formula  system  functional  highest stable charge [e]  lowest stable charge [e]
substitutional defect Al_Sn in an unsupported 1T-SnSe<sub>2</sub> sheet one monolayer thick  -  HSE06  1  -1
zircon-type hafnium(IV) silicate  Zr incorporated on the Hf sublattice  r2SCAN with HSE06 band edges  0.00  -1